First-principles data

Crystal & Space group & Case & Functional & Remark & Result \\
\hline
BeF₂ & I4₁/a, tetragonal & - & r²SCAN0 & - & net magnetic moment 0.00 μB/atom \\
Sr₅Nb₅O₁₇ & Pnnm, orthorhombic & - & DFT-r2SCAN & - & calculated band gap 0.00 eV \\
BaCr₂As₂ & I4/mmm, tetragonal & - & DFT-r2SCAN & - & bulk modulus 55 GPa \\
GdRuO₄ & Pca2₁, orthorhombic & - & DFT-HSE06 & - & mean altermagnetic splitting in HSE06 0.027 eV \\
calcite-type FeBO₃ & - & - & r²SCAN+U+rVV10 & - & net magnetic moment 0.00 μB/atom \\
CaSiAs₂S₆ & R3̄, rhombohedral & - & DFT-r2SCAN & - & calculated least direct gap 1.71 eV \\
CsSrI₃ & Cmcm, orthorhombic & - & r²SCAN, harmonic & - & lowest optical phonon at Γ (negative if imaginary) by r2SCAN 27 cm⁻¹; highest phonon at Γ without the LO shift by r2SCAN 130 cm⁻¹; lowest phonon among the waves that double the cell (negative if imaginary) by r2SCAN 15 cm⁻¹; most imaginary phonon (negative, or 0 if there is none) by r2SCAN 0 cm⁻¹; top of the phonon spectrum by r2SCAN 152 cm⁻¹; mean phonon frequency by r2SCAN 65 cm⁻¹ \\
CdZnSnBiSbTe & P3m1, trigonal & - & r²SCAN+rVV10 & - & volume 33.2 Å³/atom \\
PdVSe4 & P-3m1 & - & DFT-PBEsol & the magnetic order is undecided & largest atomic moment 1.25 μB; magnetisation 0.12 T; size of the spin polarisation at Fermi level 82 %; lead of parallel spins over the best other order 2 meV per magnetic atom \\
Mn₄HTe₂Br₃ & P3m1, trigonal & - & DFT-HSE06 & - & calculated least direct gap 2.49 eV \\
InSnTe & R3̄m, rhombohedral & - & HSE06 with spin-orbit coupling & - & excess of the least direct gap over the band gap by HSE06 with spin-orbit coupling 0.00 eV; narrowing of HSE06's band gap by spin-orbit coupling 0.13 eV; band gap by HSE06 without spin-orbit coupling 0.20 eV \\
Ti₄GeN₂ & Cmcm, orthorhombic & - & r²SCAN+DMFT at 600 K with a fixed double counting & - & magnetic ions' share of the states at the poorer edge of the gap by DMFT, taken as 0 if there is no gap or a wide band sets it 0.00 % \\
ScCrSi & P4/nmm, tetragonal & - & DFT-r2SCAN & - & largest atomic moment 2.97 μB; magnetisation 0.00 T; size of the spin polarisation at Fermi level 0.00 %; lead of parallel spins over the best other order -434 meV per magnetic atom \\
Mg₃Sb₂As₄ & C2/c, monoclinic & - & r²SCAN+rVV10 & - & volume 28.1 Å³/atom \\
MoSiO₅ & P4/n, tetragonal & - & r²SCAN+rVV10 & - & shear modulus 51 GPa; Young's modulus 115 GPa \\
Ti₂MnCo & Fm3̄m, cubic & double counting: fixed, bands: r2scan, kelvin: 600 & r²SCAN+DMFT at 600 K with a fixed double counting, paramagnetic & - & paramagnet's gap by DMFT 0.0 eV; mass enhancement by DMFT 1.28; electronic heat capacity coefficient γ by DMFT, per formula unit 4.8 mJ/(mol K²); lasting local moment by DMFT 0.14 μB; largest instantaneous local moment along one axis by DMFT 1.69 μB \\